PBEsol gives the Fe-Al compound Fe5Al3 (No. 229) (under biaxial strain of +1% in the (001) plane) a density of 6.627 g/cm^3, a mean nearest-neighbour distance of 2.447 Å, a shortest Al nearest-neighbour distance of 2.447 Å, a longest center-to-vertex distance in the Al coordination polyhedron of 2.447 Å and a strain perpendicular to the (001) plane of -0.956 %.